Computed values

amorphous Al$_2$O$_3$ with 7.2×10¹⁴ F atoms/cm², reaction AlH* + 2 F* → Al vacancy + AlHF2(g) at a top Al atom (originally bonded to 2 O and 2 F), surface unit cell of 1.11 nm² / RPBE//r2SCAN+rVV10 (remark: not checked against measurements; one patch of a glass that a learned potential made; the surface is metastable, as it has a lower form) / desorption energy of the etch product: 1.61 eV
amorphous HfO2 with 6.7 F per nm², reaction Hf(NMe2)2* + 2 F* → Hf vacancy + HfF2(NMe2)2(g) at a top Hf atom (originally bonded to 5 F and 1 O), 1.19 nm² cell / ωB97M-V//r2SCAN+rVV10 (remark: not checked against measurements; one patch of a glass that a learned potential made; the surface is metastable, as it has a lower form) / desorption energy of the etch product: 5.25 eV
α-AlF3(01-12) with one added AlF3 unit, reaction Al(hfac)2* + F* → AlF(hfac)2(g) at the added Al atom (originally bonded to 5 F), 1.92 nm² cell / HSE06-D3(BJ)//r2SCAN+rVV10 (remark: not checked against measurements; crowded by its periodic images) / desorption energy of the etch product: 3.16 eV
HfF$_4$(100) surface with one added formula unit of HfF$_4$, reaction HfCl2* + 2 F* → HfF2Cl2(g) at the added Hf atom (originally bonded to 6 F), surface unit cell of 1.52 nm² / RPBE//r2SCAN+rVV10 (remark: not checked against measurements) / desorption energy of the etch product: -0.90 eV